DFT-PBEsol gives sodium hydrosulfide (I4/m) a V/N of 16.6 Å³ per atom.

WC gives the W-Pd compound WPd3 (I4/mmm) (5 GPa) a V/N of 14.4 Å³ per atom.